First-principles data

With PBEsol, we obtain for a neutral La-on-Pt antisite (site 1 of 3) in La2Pt4GeSi3 [P-4m2] (30-atom cell, from the pure elements) a defect formation energy of 2.48 eV.

With BEEF-vdW, we obtain for a neutral Cu vacancy in AgCuSnTe3 [P21/m] (24-atom cell, from the pure elements) (remark: doubtful: it includes the strain energy of another functional's geometry) a defect formation energy of 0.26 eV.

Calculations on a neutral W vacancy (site 3 of 3) in VWN2 [P3m1] (48-atom cell, from the pure elements) with PBEsol yield a defect formation energy of -0.75 eV.

With LDA, we obtain for a neutral aluminum vacancy (site 1 of 2) in Ga$_{3}$Al$_{4}$P$_{7}$ [R3, no. 146] (relative to the pure elements, supercell of 28 atoms) (remark: doubtful: it includes the strain energy of another functional's geometry) a defect formation energy of 5.37 eV.